Calculated properties

Task: estimate the PBE result for a sheet of InSe (+1% biaxial strain in its plane).
Answer: energy relative to the unstrained cell 1.334 meV/atom and mean in-plane stress, positive in tension 0.602 N/m

Task: estimate the PBE+D3(BJ) result for BeBr2 (Ibam) (+3% uniaxial strain along [001], other dimensions held).
Answer: energy relative to the unstrained cell 3.371 meV/atom and uniaxial stress, positive in tension 1.485 GPa

Q: What does MACE-MPA-0+D3(BJ) (machine-learned potential) give for Sc3In2AlN6 (C2/m) (-2.4% (001) biaxial strain)?
A: The energy relative to the unstrained cell is 16.86 meV/atom and the mean in-plane stress, positive in tension is -10.50 GPa.

Q: What does PBEsol give for InAlN2 (P3m1) (+0.8% biaxial strain in the (0001) plane)?
A: The energy relative to the unstrained cell is 1.620 meV/atom and the mean in-plane stress, positive in tension is 2.479 GPa.

Q: What does PET-OMat-S (machine-learned potential) give for Mn2FeTe3 (R32) (-1.5% (0001) biaxial strain)?
A: The energy relative to the unstrained cell is 1.848 meV/atom and the mean in-plane stress, positive in tension is -0.542 GPa.

Q: What does PET-MAD-S 1.6 (machine-learned potential) give for LiI (P63mc) (-1.5% biaxial strain in the (0001) plane)?
A: The energy relative to the unstrained cell is 0.781 meV/atom and the mean in-plane stress, positive in tension is -0.251 GPa.

Task: estimate the rev-vdW-DF2 result for h-boron nitride (P63/mmc) (-2% (0001) biaxial strain).
Answer: energy relative to the unstrained cell 25.79 meV/atom and mean in-plane stress, positive in tension -23.94 GPa

Q: What does r²SCAN give for Hf3Zr3N4O6 (Cm) (+2.25% shear strain between [001] and [100])?
A: The energy relative to the unstrained cell is 1.957 meV/atom and the shear stress is 1.984 GPa.

Q: What does vdW-DF give for CdZn3S3Se (P3m1) (+4.5% biaxial strain in the (0001) plane, other dimensions held)?
A: The energy relative to the unstrained cell is 32.65 meV/atom and the mean in-plane stress, positive in tension is 4.290 GPa.

Task: estimate the r²SCAN result for InGa2AlSb4 (Pmm2) (-1.6% biaxial strain in the (001) plane).
Answer: energy relative to the unstrained cell 4.155 meV/atom and mean in-plane stress, positive in tension -1.391 GPa

Task: estimate the PET-OMAD-S (machine-learned potential) result for Zr5Al2C3 (R-3m) (under uniaxial strain of -3% in the [11-20] direction).
Answer: energy relative to the unstrained cell 10.38 meV/atom and uniaxial stress, positive in tension -6.912 GPa

Q: What does PBEsol give for Pb6SeTe5 (P2/m) (shear strain of +4.5% between the [100] and [001] directions)?
A: The energy relative to the unstrained cell is 9.685 meV/atom and the shear stress is 2.167 GPa.

Q: What does MACE-MPA-0+D3(BJ) (machine-learned potential) give for Ga6P3As2Sb (Cm) (-1% biaxial strain in the (010) plane)?
A: The energy relative to the unstrained cell is 1.992 meV/atom and the mean in-plane stress, positive in tension is -1.440 GPa.

Task: estimate the GFN1-xTB (tight binding) result for SnSi3 (Fmm2) (shear strain of +3.6% between the [100] and [001] directions).
Answer: energy relative to the unstrained cell 2.581 meV/atom and shear stress 0.907 GPa

Task: estimate the PET-OMAD-S (machine-learned potential) result for AlGa3O6 (R3) (-2% (0001) biaxial strain).
Answer: energy relative to the unstrained cell 11.12 meV/atom and mean in-plane stress, positive in tension -9.571 GPa

Task: estimate the SevenNet-l3i5 (machine-learned potential) result for In2GaAl2P5 (R3m) (under uniaxial strain of +2.4% in the [1-100] direction).
Answer: energy relative to the unstrained cell 3.907 meV/atom and uniaxial stress, positive in tension 2.324 GPa

Q: What does CHGNet 0.3.0+D3(BJ) (machine-learned potential) give for W2MoS6 (Cm) (+2.4% biaxial (001) strain at constant perpendicular cell length)?
A: The energy relative to the unstrained cell is 8.118 meV/atom and the mean in-plane stress, positive in tension is 2.896 GPa.

Task: estimate the PBEsol result for indium gallium zinc oxide (InGaZnO4) (R3m) (+2.4% biaxial (0001) strain at constant perpendicular cell length).
Answer: energy relative to the unstrained cell 14.54 meV/atom and mean in-plane stress, positive in tension 8.191 GPa

Task: estimate the Stillinger-Weber (force field) result for Cd3HgZn2Se6 (P3m1) (+0.75% (0001) biaxial strain).
Answer: energy relative to the unstrained cell 1.078 meV/atom and mean in-plane stress, positive in tension 0.879 GPa

Q: What does PBE give for TaVN2 (P-6) (under uniaxial strain of -0.75% in the [0001] direction)?
A: The energy relative to the unstrained cell is 1.199 meV/atom and the uniaxial stress, positive in tension is -4.480 GPa.

Q: What does SevenNet-l3i5 (machine-learned potential) give for Cd5S4Se (R3m) (+1.6% biaxial strain in the (10-10) plane)?
A: The energy relative to the unstrained cell is 3.026 meV/atom and the mean in-plane stress, positive in tension is 1.128 GPa.

Task: estimate the PBEsol result for YScN2 (C2/m) (+3% (001) biaxial strain).
Answer: energy relative to the unstrained cell 26.88 meV/atom and mean in-plane stress, positive in tension 10.72 GPa

Q: What does PET-OMat-S (machine-learned potential) give for tungsten diphosphide (WP2) (C2/m) (shear strain of +4.5% between the [010] and [001] directions)?
A: The energy relative to the unstrained cell is 7.441 meV/atom and the shear stress is 3.601 GPa.

Task: estimate the LDA result for AgIn (C2/m) (+3% (001) biaxial strain) (remark: doubtful).
Answer: energy relative to the unstrained cell 9.189 meV/atom

Task: estimate the WC result for hafnium zirconate (HfZrO4) (Cmmm) (under uniaxial strain of +3% in the [100] direction).
Answer: energy relative to the unstrained cell 13.01 meV/atom and uniaxial stress, positive in tension 10.83 GPa

Task: estimate the PET-OMat-S (machine-learned potential) result for Na2ScBiSb (P4/nmm) (+2.4% (001) biaxial strain).
Answer: energy relative to the unstrained cell 10.56 meV/atom and mean in-plane stress, positive in tension 2.039 GPa

Task: estimate the WC result for chalcopyrite CuGaSe2 (I-42d) (+3% biaxial strain in the (001) plane).
Answer: energy relative to the unstrained cell 9.236 meV/atom and mean in-plane stress, positive in tension 2.157 GPa

Task: estimate the PBEsol result for PbSbAsO6 (P-31c) (+2.4% biaxial strain in the (0001) plane, other dimensions held) (remark: doubtful).
Answer: energy relative to the unstrained cell 16.20 meV/atom

Q: What does MACE-MPA-0 (machine-learned potential) give for SnPbGe2 (P-4m2) (-0.5% (110) biaxial strain)?
A: The energy relative to the unstrained cell is 0.198 meV/atom and the mean in-plane stress, positive in tension is -0.211 GPa.

Task: estimate the PBEsol result for Hf4CN2 (I-4m2) (-2.4% (100) biaxial strain) (remark: doubtful).
Answer: energy relative to the unstrained cell 21.33 meV/atom

Q: What does PBE give for Cd5SSe2Te2 (R3m) (under uniaxial strain of -0.5% in the [0001] direction)?
A: The energy relative to the unstrained cell is 0.174 meV/atom and the uniaxial stress, positive in tension is -0.266 GPa.

Q: What does PBE+D3 give for CdHgBr4 (P-4m2) (+2% (001) biaxial strain)?
A: The energy relative to the unstrained cell is 1.417 meV/atom and the mean in-plane stress, positive in tension is 0.327 GPa.